Simulation summary

Compound & Symmetry & Theory & Bulk modulus [GPa] \\
\hline
monoclinic PtSn$_{3}$S$_{6}$Se$_{2}$ & C2 & SevenNet-l3i5 (machine-learned potential) & 34 \\
tetragonal CoNi$_{2}$Cd & P4/mmm & PET-OMat-S (machine-learned potential) & 143 \\
tetragonal Nb$_{4}$Mn & I4/m & PET-OMat-S (machine-learned potential) & 178 \\
CoRu7 & Fm-3m & SevenNet-0 (machine-learned potential) & 271 \\
orthorhombic Co$_{5}$Ga$_{3}$ & Cmmm & PET-OMat-S (machine-learned potential) & 172 \\
tetragonal Sc$_{3}$CoAu$_{2}$ & P4/mmm & MACE-MPA-0 (machine-learned potential) & 93 \\
TaRh3 & I4/mmm & MACE-MPA-0 (machine-learned potential) & 266 \\
cubic Cs2I6Th & Fm-3m, No. 225 & MACE-MPA-0 (machine-learned potential) & 6 \\